r2SCAN+rVV10 on rescaled r2SCAN geometries gives O trapped at a vacancy of N in TiAlN2 (I41/amd) (O next to 3 Al and 3 Ti, including the vacancy's formation, O taken from H2O with release of H2, removed N referred to the pure element) (remark: not checked against measurements) a solution energy (without zero-point energy) of 0.79 eV and a solution energy (with zero-point energy from r2SCAN) of 0.56 eV. HSE06 on r2SCAN geometries predicts that an In atom (neighbours O at 2.02, 2.11, 2.13, 2.16 and 2.22 Å; nearest metal In at 3.12 Å; 2.3 Å from the defect) at an O vacancy (charge +1; the missing O was bonded to 3 In and 1 Ga; nearest metals Ga at 1.8 Å, In at 2.3 Å, In at 2.6 Å, In at 2.7 Å and Ga at 3.6 Å) in amorphous In-Ga-O with In:Ga = 1:1 (remark: a learned potential made the glass; this form is never the stable one in HSE06) has a net s spin on the atom (in its PAW sphere) of 0.009 electrons, a net p spin on the atom (in its PAW sphere) of 0.008 electrons and a net d spin on the atom (in its PAW sphere) of 0.007 electrons. optB88-vdW//rev-vdW-DF2 gives the elementary step CH2C(CH2)NCCHN* → CH2C(CH2)NC* + HCN* on Ni-terminated δ-phase Ni2Si(100) (b < a < c setting) (remark: the same calculation in rev-vdW-DF2 missed its lab check) an activation barrier from the adsorbed reactant of 1.23 eV. ωB97X-D3(BJ) predicts that the transition state of the gas-phase ligand exchange Ru(CH3)Cp(CO)2 + Si2H6 → RuHCp(CO)2 + CH3SiH2SiH3 (singlet path) has a magnitude of the imaginary frequency of 193 cm-1, a Ru-Si distance (additional bond between the two reactants) of 2.48 Å, a Ru-Si Mayer bond order (additional bond between the two reactants) of 0.52 and a total Hirshfeld charge on the first reactant's atoms of 0.15 e.